1. a-InGaZnO4 cooled at a rate of 3 × 10¹² K/s, O atom (neighbours Ga at 1.84 Å (which has 4 O), Zn at 1.94 Å (4 O), In at 2.14 Å (6 O); 3.08 Å from the defect) at an O vacancy (charge +2; the missing O was bonded to 1 Ga and 2 Zn; nearest metals Ga at 2.0 Å, Zn at 2.1 Å, Zn at 2.7 Å, Ga at 3.1 Å and Ga at 3.1 Å), broadening = 1 eV, energy calibrated to expt. ZnO peak: r²SCAN with half a core hole (remark: such values missed their lab check; a learned potential made the glass; the structure isn't a minimum in HSE06; includes a lasting rearrangement of the glass) O K-edge onset energy (σ = 0.25 Mb) 532.06 eV, centroid energy of the O K-edge absorption spectrum between 528 and 548 eV 538.79 eV, location of the 1st of 4 maxima in the O K-edge absorption cross-section 534.6 eV, O K-edge XAS peak position (peak 2 of 4) 538.1 eV, O K-edge XANES peak position (peak 3 of 4) 542.8 eV, position of the 4th of 4 absorption peaks at the O K edge 546.3 eV